Computed values

GGA-PBEsol predicts that AuCu2GaS4 (C2) has a volume of 18.7 Å³ per atom.

GGA-PBEsol predicts that HfTiSi2C4 (P3m1) has a formation energy of -0.10 eV per atom.

HSE gives Ca2GeSe4 (Cmmm) (constrained to the Ca2SnSe4 lattice) an onset of strong absorption (10 per μm) of 1.975 eV, a reflectance at 589 nm of 21.65 %, a refractive index at 589 nm of 2.592, an extinction coefficient at 589 nm of 0.575, a refractive index at 193 nm of 2.221 and an extinction coefficient at 193 nm of 1.986.

HSE06+D3 gives C2H6Hg (P21/c) (1 GPa) a calculated band gap of 5.04 eV.